Pd2F5 in C2/c; PBEsol+DMFT; theoretical band gap: 0.00 eV
CuPbO2 in No. 65, in the unit cell of CaCuO2; hybrid DFT (HSE06); theoretical band gap: 0.00 eV
Ga8N3As4Sb in No. 156; TM; theoretical band gap: 0.00 eV
RuAu7 in Fm-3m; DFT-LDA; theoretical band gap: 0.00 eV
CdMgCa2Sr2P4 in No. 8; hybrid DFT (HSE06); theoretical band gap: 1.83 eV
AuSbTe in C2/c; DFT (r2SCAN); theoretical band gap: 0.47 eV
CuV2Si2 in P4/mbm; DFT-LDA; theoretical band gap: 0.00 eV
TiGe in No. 198; DFT (PBEsol); theoretical band gap: 0.00 eV
antiperovskite AlTi3N, +3.6% [001] uniaxial strain; SCAN; theoretical band gap: 0.00 eV
Nb6Ta in No. 139, (001) in-plane biaxial strain of +2.4%, no out-of-plane cell relaxation; hybrid DFT (HSE06); theoretical band gap: 0.00 eV
GeSb6S10 in R-3m; hybrid DFT (HSE06); theoretical band gap: 0.79 eV
SnHfZrSe6 in No. 156; HSE12; theoretical band gap: 1.19 eV
La4GeAsSe2 in Imma, Imma order with 46% unlike pairs; vdW-DF-cx; theoretical band gap: 0.00 eV
Pt2ZrS6 in No. 12; CAM-B3LYP; theoretical band gap: 4.65 eV
Sn4CuAu2 in No. 12, at p = 1.5 GPa; DFT (r2SCAN); theoretical band gap: 0.00 eV
CuGaSiSe4 in C2; hybrid DFT (HSE06); theoretical band gap: 2.66 eV
HgCdMg2SeTe3 in No. 6; hybrid DFT (HSE06); theoretical band gap: 1.76 eV
V3MoC4 in I4/mmm; N12; theoretical band gap: 0.00 eV
Co4RuNb in No. 216; DFT-LDA; theoretical band gap: 0.00 eV
C8H10N2O3 in Cc, at 8 GPa; HSE06+D3(BJ); theoretical band gap: 3.17 eV
Nb3Hf2Te4 in No. 8, under +2.4% shear between [001] and [010]; DFT (PBEsol); theoretical band gap: 0.00 eV
ScGaCu2O4 in No. 164, in the unit cell of Cu2GaAlO4; DFT (PBEsol); theoretical band gap: 1.48 eV
Ga6InN4As3 in No. 160, +1% (0001) biaxial strain; hybrid DFT (HSE06); theoretical band gap: 0.00 eV
Cd6S5Te in R3, +0.5% uniaxial strain along [1-100]; r²SCANh; theoretical band gap: 1.92 eV
Pb2Sn2GeSTe4 in No. 44, +0.5% (001) biaxial strain; HSE06@PBE; theoretical band gap: 0.86 eV
LuAsO3 in R3m; PBEsol0+SOC; theoretical band gap: 6.24 eV
Au3V in No. 221; r²SCAN+SOC; theoretical band gap: 0.00 eV
Mo2W2S5Te3 in No. 156, -1.6% [11-20] uniaxial strain; GLLB-SC; theoretical band gap: 0.22 eV
Pt2Au4Ca in No. 139; DFT (r2SCAN); theoretical band gap: 0.00 eV
C4H4As8 in No. 14; hybrid DFT (HSE06); theoretical band gap: 1.01 eV
Ti3Zr3CN2 in No. 157; hybrid DFT (HSE06); theoretical band gap: 0.00 eV
ZrMo2O8 in C2/m, -0.8% uniaxial strain along [001]; r²SCAN+D3(BJ); theoretical band gap: 3.32 eV